DFT results

Ca4N2BrI (space group R-3m, rhombohedral), tellurium atom occupying a bromine lattice site (Te_Br), 1/4 substitution
functional: r²SCAN+D3(BJ)-ATM
remark: doubtful: the moment doesn't fit the electron count, so bands are partly filled on this k-mesh
net spin moment of the cell: 0.778 μB
largest spin moment on one atom: 0.174 μB

andalusite (Al2SiO5), hydrogen atom occupying an oxygen lattice site (H_O) (site 4 of 4), 1/20 substitution
functional: PBEsol+D3(BJ)
net spin moment of the cell: 0.999 μB
largest spin moment on one atom: 0.100 μB

Mg2ZnO3 (space group Ama2, orthorhombic), neutral zinc vacancy defect (Vac_Zn), 24-atom simulation cell
functional: r²SCAN
net spin moment of the cell: 2 μB
largest spin moment on one atom: 0.381 μB

NbTe2, Fe substituting for Nb in a sheet, 1 in 12
functional: PBEsol
remark: doubtful
net spin moment of the cell: 0.001 μB
largest spin moment on one atom: 0.000 μB

SrCaGa4O8 (space group Imm2, orthorhombic), neutral interstitial fluorine atom (F_i), 28-atom simulation cell
functional: PBEsol
net spin moment of the cell: 1 μB
largest spin moment on one atom: 0.473 μB

In3GaAl3P7 (space group Cm, monoclinic), neutral phosphorus vacancy defect (Vac_P) (site 3 of 7), 42-atom simulation cell
functional: LDA
remark: doubtful
net spin moment of the cell: 0.055 μB
largest spin moment on one atom: 0.016 μB

Na2Al2SSe3 (space group C2, monoclinic), tin atom occupying an aluminum lattice site (Sn_Al), 1/8 substitution
functional: LDA
remark: doubtful
net spin moment of the cell: 0.335 μB
largest spin moment on one atom: 0.070 μB

CdAl4P4Se (space group R3m, rhombohedral), neutral aluminum antisite on the phosphorus site (Al_P) (site 1 of 4), 40-atom simulation cell
functional: r²SCAN+D3(BJ)-ATM
remark: doubtful
net spin moment of the cell: 0.222 μB
largest spin moment on one atom: 0.042 μB

CoGaB2O6 (space group R-3, rhombohedral), neutral oxygen vacancy defect (Vac_O), 40-atom simulation cell
functional: PBEsol
net spin moment of the cell: 6 μB
largest spin moment on one atom: 2.575 μB

InAlB2N4 (space group Pmm2, orthorhombic), neutral aluminum vacancy defect (Vac_Al), 32-atom simulation cell
functional: TASK
net spin moment of the cell: 1 μB
largest spin moment on one atom: 0.371 μB

La2Y2Lu2O9 (space group P-3m1), Hf substituting for Y, 1 in 6
functional: PBEsol
remark: doubtful: the cell isn't fully relaxed
net spin moment of the cell: 0.882 μB
largest spin moment on one atom: 0.059 μB

2H-ScCuO2 (space group P63/mmc), Re substituting for Sc, 25% Re
functional: rSCAN
net spin moment of the cell: 2 μB
largest spin moment on one atom: 1.186 μB

LaCoSb2 (space group P4/nmm, tetragonal), neutral lanthanum antisite on the cobalt site (La_Co), 32-atom simulation cell
functional: r²SCAN
remark: doubtful
net spin moment of the cell: 10.08 μB

Sc7NiBr12 (space group R-3, rhombohedral), neutral bromine vacancy defect (Vac_Br) (site 1 of 2), 40-atom simulation cell
functional: EV93
net spin moment of the cell: 0.996 μB
largest spin moment on one atom: 0.556 μB

CsAlTe2 (space group I4/mcm), Ge substituting for Al, 1 in 8
functional: PBEsol
remark: doubtful: the moment doesn't fit the electron count, so bands are partly filled on this k-mesh
net spin moment of the cell: 0.782 μB
largest spin moment on one atom: 0.097 μB

TiVO4 (space group P2_1/m, monoclinic), bromine atom occupying an oxygen lattice site (Br_O) (site 4 of 4), 1/16 substitution
functional: MS1
net spin moment of the cell: 5 μB
largest spin moment on one atom: 1.603 μB

low-pressure magnesium boron nitride, vanadium atom occupying a magnesium lattice site (3-fold site), 1/24 substitution
functional: r²SCAN
remark: doubtful: the moment doesn't fit the electron count, so bands are partly filled on this k-mesh
net spin moment of the cell: 2.875 μB
largest spin moment on one atom: 1.895 μB

wurtzite beryllia, phosphorus atom occupying an oxygen lattice site (P_O), 4.17% P doping
functional: r²SCAN-L
net spin moment of the cell: 1 μB
largest spin moment on one atom: 0.321 μB

Tl2Se3 (thallium(III) selenide) (space group P-1, triclinic), arsenic atom occupying a selenium lattice site (As_Se) (site 2 of 2), 1/18 substitution
functional: r²SCAN
net spin moment of the cell: 0.999 μB
largest spin moment on one atom: 0.260 μB

In5Al2N2P5 (space group Imm2), neutral Al vacancy (next to 4 P), 28-atom cell
functional: HSE06
remark: doubtful
net spin moment of the cell: 0.000 μB
largest spin moment on one atom: 0.000 μB

AcOCl (space group P4/nmm), neutral Ac vacancy, 24-atom cell
functional: PBEsol
net spin moment of the cell: 3 μB
largest spin moment on one atom: 0.394 μB

chalcopyrite zinc silicon phosphide, sodium atom occupying a zinc lattice site (Na_Zn), 1/8 substitution
functional: GAM
net spin moment of the cell: 0.999 μB
largest spin moment on one atom: 0.101 μB

CaGe2O5 (space group Pbam), Cr substituting for Ge (6-fold site), 1 in 8
functional: r²SCAN
net spin moment of the cell: 2 μB
largest spin moment on one atom: 1.784 μB

InGaAl2S6 (space group R3, rhombohedral), mercury atom occupying an aluminum lattice site (Hg_Al) (site 1 of 2), 1/6 substitution
functional: optB88-vdW
remark: doubtful: the moment doesn't fit the electron count, so bands are partly filled on this k-mesh
net spin moment of the cell: 0.750 μB
largest spin moment on one atom: 0.057 μB